Computed values

| compound | symmetry | case | theory | remark | result |
|---|---|---|---|---|---|
| Ta2NbSiC4 | P3m1 | Ge substituting for C (next to 1 Nb and 3 Ta), 1 in 16 | PET-MAD-S 1.6 (machine-learned potential) | - | ΔE_sub 3.2 eV |
| YbAuSb | P63mc | (10-10) surface, 8.1 Å film | HSE06 hybrid DFT | doubtful: it includes the strain energy of another functional's geometry | E_surf 0.9 J m⁻² |
| Pd6Sn2P | P31m | As substituting for Sn, 1 in 12 | r²SCAN+SOC | doubtful: it includes the strain energy of another functional's geometry | ΔE_sub 0.7 eV |
| Ta2Co3Au2 | R-3m | neutral Co interstitial, 28-atom cell, from the pure elements | DFT (PBEsol) | doubtful | E_form 0.4 eV |